Calculated properties

## fluorinated (-111) facet of m-HfO2 carrying 18.3 F per square nanometre, reaction Hf* + F* + H(Me2amd)(g) → Hf(Me2amd)* + HF(g) (Me2amd = N,N'-dimethylacetamidinate) at a top Hf atom (originally bonded to 6 F; already out on the surface, 6.3 Å from its lattice site), surface: rebuilt, cell area: 1.31 nm²
rev-vdW-DF2//r2SCAN+rVV10 results
remark: not checked against measurements; the surface has many rebuilt forms, and lower ones may exist; the surface is metastable, as it has a lower form
energy change on ligand uptake: 0.18 eV

## (110)-cut slab of alpha-PbO2-type SnO2 (Pbcn) with 2 cationic layers and vacuum on both sides, Miller indices referred to a 4.7 × 5.7 × 5.2 Å cell, clean surface
HSE06 on r2SCAN+rVV10 geometries results
remark: not checked against measurements
surface energy γ (mean of both faces): 1.30 J/m^2
total energy referenced to the bulk rutile structure (space group P42/mnm): 849.5 meV per cation
energy of the parent bulk crystal relative to bulk rutile (P42/mnm): 59.1 meV per cation
magnitude of the vacuum-level step across the film: 0.00 eV

## Na atom dissolved interstitially in amorphous Ta2N, relaxed from the largest voids, site-averaged
RPBE on r2SCAN geometries results
remark: not checked against measurements; a learned potential made the glass; the glass settled further at some sites; an estimate, as the glass settled further at some sites
formation energy in the Na-rich limit (bulk Na reference): 1.77 eV

## indium zinc oxide (amorphous, 5 In per 1 Zn), In atom (bonded to 6 O at 2.08 to 2.33 Å), melt-quench model no. 4, without defects
r2SCAN with semicore states results
remark: such values missed their lab check, which had only other elements; a learned potential made the glass; the sign means little, as η is near 1
C_Q (e²qQ/h) of ¹¹⁵In: 249 MHz

## F-terminated α-cristobalite SiO2(101) (4.9 F/nm²), surface Si atom (bonded to 3 O, and to N of the adsorbate; 1.8 Å below the adsorbate-free surface's top heavy atom) beside reacted Zr(NMe2)4 (split into C6H18FN3Zr (with F from the slab, on O and Si) and C2H6N (on Si)), surface concentration Γ = 0.61 nm⁻²
HSE06 ΔSCF on r2SCAN+rVV10 geometries results
remark: its lab check passed, but had no case like this; other products may be lower
binding energy E_b of the silicon 2p3/2 level with respect to the vacuum level of the surface without adsorbates (calibrated to one measured line): 109.19 eV
Si 2p3/2 relative binding energy (substrate line set to zero): -0.66 eV

## Pt(111) clean surface, reaction Ta(NMe2)5 → Ta(NMe2)4* + NMe2* (dissociative adsorption), 1.07 nm² simulation cell
rev-vdW-DF2//r2SCAN+rVV10 results
remark: r2SCAN+rVV10 missed its lab check on barriers; a higher saddle may lie on the way; crowded by its periodic images; its electronic state is in doubt; the saddle covers only a later part of the step; the saddle covers only part of the step; the saddle may be that of another motion
backward barrier, largest climb from a minimum to a saddle: 0.22 eV

## cubic CeO2, nickel in an interstitial position (Ni_i)
r2SCAN results
remark: this charge state isn't settled
d_NN(Ni–O) at q = +6: 1.86 Å
d_NN(Ni–O) at q = +3: 1.93 Å
d_NN(Ni–O) at q = +2: 2.15 Å
d_NN(Ni–O) at q = +1: 2.00 Å
d_NN(Ni–O) at q = 0: 2.01 Å

## single Ar atom on a pristine freestanding 1H-WSe2 monolayer
rev-vdW-DF2 on r2SCAN+rVV10 geometries results
remark: r2SCAN+rVV10 missed its lab check on the few such cases measured
physisorption energy (negative if bound): -0.108 eV

## HfO2/SiO2 bilayer on (110) silicon, Hf atom (bonded to 7 O at 1.99 to 2.38 Å; 1.9 Å from the defect's centre; 5.1 Å into the amorphous HfO2 from the SiO2/HfO2 interface nearest the channel's lower face) at an O vacancy (charge +2; 4.8 Å into the amorphous HfO2 from the SiO2/HfO2 interface nearest the channel's upper face) in a stack
HSE06 results
remark: one small model of the interface; includes a wider rearrangement of the stack
IAO-derived net atomic charge q(Hf) in the ground state: 1.55 e

## the gas-phase ion-pair formation e⁻ + Ru(CO)(tBu-dad) → Ru(tBu-dad)⁻ + CO⁺ + e⁻, tBu-dad: 1,4-di-tert-butyl-1,4-diazabutadiene
PBE0-D3(BJ)//ωB97X-D3(BJ) results
remark: not checked against measurements; a ground state's spin is unsure
thermochemical threshold at 0 K: 15.99 eV

## Ni3Si in Pm-3m, solute Li atoms, chemical potentials bounded by the elemental phases or spontaneous vacancy formation, competing compounds not considered
r2SCAN results
remark: not checked against measurements
Q_int (equilibrium, Ni-rich, from the most stable site): 3.79 eV
Q_int (equilibrium, Si-rich, from the most stable site): 4.25 eV

## boron on the silicon site near the Si4O5N2/silicon(001) interface, mixed N/O coordination (1 N, 3 O), 1.5 Å inside a-Si4O5N2 from interface 2
TASK results
remark: one site in one model; shallow levels aren't counted
charge state stable for all Fermi levels in the Si band gap: -1 e